First-principles data

- rock salt ZnO with S on 2.08% of the anion sites, stress-free, Zn48O47S cell: r²SCAN+rVV10 mean Bader charge on Zn atoms 1.33 e, mean Bader charge on O atoms -1.34 e, mean Bader charge on S atoms -1.03 e
- amorphous mixed oxide of indium, gallium and zinc in the atomic proportions 3:2:1, O atom (bonded to 1 In, 2 Ga and 1 Zn; 3.59 Å from the defect) at interstitial H (charge +1; as a hydroxyl; nearest metals Ga at 2.4 Å, In at 2.6 Å, Ga at 2.7 Å, Ga at 3.1 Å and Ga at 3.2 Å): LAK on r²SCAN geometries (remark: such values missed their lab check; a learned potential made the glass; includes a lasting rearrangement of the glass; the sign means little, as η is near 1) ¹⁷O NMR quadrupolar coupling parameter C_Q 3.13 MHz